DFT results

formula, case, method, effective coordination of H atoms, mean bond length around H [Å]
antipolar orthorhombic ZrO2 (Pbca) with 3.12% of the cations replaced by Sc and 1.56% of the anions by H, "cell and ions relaxed to zero stress, single Zr31ScO63H SQS cell", r2SCAN+rVV10, 3.0, 2.196